Computed values

F3 Ga4 P3 (C2)
functional: GGA-PBE
average distance from the P site to its 4 nearest neighbors: 2.395 Å

Au1 O8 P1 Te2 (P2)
functional: GGA-PBEsol
average distance from the P site to its 4 nearest neighbors: 1.563 Å

thortveitite-type copper pyrophosphate
functional: GGA-PBE
average distance from the P site to its 4 nearest neighbors: 1.551 Å

ordered In0.75Ga0.25P (Cm)
functional: GGA-PBE
average distance from the P site to its 4 nearest neighbors: 2.534 Å

Al3 In3 P1 Sb5 (Pm)
functional: GGA-PBEsol
average distance from the P site to its 4 nearest neighbors: 2.510 Å

In2Ga5P2Sb5 (Cm)
functional: GGA-PBEsol
average distance from the P site to its 4 nearest neighbors: 2.456 Å